* Rh2MoO6 [P42/mnm]: DFT-r2SCAN calculated density 6.85 g/cm3, decomposition energy (negative if stable) -13 meV atom⁻¹, atomisation energy per atom 5.16 eV atom⁻¹, D(E<sub>F</sub>) 0.27 per eV per atom